Computed values

## trigonal Ga3SbAs2 (P3m1), lead substitutional on gallium (PbGa) (next to 3 As and 1 Sb), 8.33% Pb-doped
PBE results
remark: doubtful
net μ_spin per cell: 0.193 Bohr magnetons
largest atomic spin magnetic moment: 0.016 Bohr magnetons

## chalcopyrite silver indium telluride
LDA results
formation energy per atom: -0.2 eV atom⁻¹
lab value: formation enthalpy -0.3187 eV/atom